Simulation summary

r²SCAN+rVV10 run on monoclinic Ca5MgTe6 (space group C2/m) finished: field gradient Vzz (Mg) = -0.066 ×10²¹ V/m², field gradient's asymmetry (Mg) = 0.13, quadrupole coupling size (Mg) = 0.319 MHz, highest NQR line (Mg) = 0.095 MHz
DFT-r2SCAN run on tetragonal SrPt3Ge (space group P4/nmm) finished: permittivity at 633 nm (ε1) = -4.4, permittivity at 633 nm (ε2) = 27
DFT-r2SCAN run on α-boron suboxide finished: energy above hull = 0.0 meV/atom, cohesive energy = 6.47 eV/atom, density = 2.62 g/cm³; vs observed: density = 2.64 g/cm³ (B4C type, powder)
r²SCAN+rVV10 run on monoclinic Tl2Cr2USe6 (space group C2/m) finished: electrons per atom (filled shells, U 5f) = 2.9, band centre from the valence band top (filled shells, U 5f) = -0.73 eV, electrons per atom (filled shells, Se 4p) = 4.5, band centre from the valence band top (filled shells, Se 4p) = -2.95 eV
DFT-r2SCAN run on tetragonal Zr6PdZn (space group I4/mmm) finished: field gradient Vzz (Pd) = -1.80 ×10²¹ V/m², field gradient's asymmetry (Pd) = 0.00, quadrupole coupling size (Pd) = 28.7 MHz, highest NQR line (Pd) = 8.62 MHz, field gradient Vzz (Zn) = -4.19 ×10²¹ V/m², field gradient's asymmetry (Zn) = 0.00
DFT-r2SCAN run on rhombohedral SrMg4AgIn2 (space group R-3m) finished: width of hyperbolic range = 0.00 eV, mean interband ε2 from 800 to 2500 nm = 44
r²SCAN+rVV10 run on orthorhombic Cs3TlTe4 (space group Immm) finished: field gradient Vzz (Tl) = 33.0 ×10²¹ V/m², field gradient's asymmetry (Tl) = 0.06, field gradient Vzz (Te) = 78.5 ×10²¹ V/m², field gradient's asymmetry (Te) = 0.11
r²SCAN+rVV10 run on triclinic C17H22N2O2 (space group P1) finished: electrons per atom (filled shells, C 2p) = 2.8, band centre from the valence band top (filled shells, C 2p) = -4.72 eV, electrons per atom (filled shells, H 1s) = 0.7, band centre from the valence band top (filled shells, H 1s) = -5.74 eV, electrons per atom (filled shells, O 2p) = 4.8, band centre from the valence band top (filled shells, O 2p) = -2.77 eV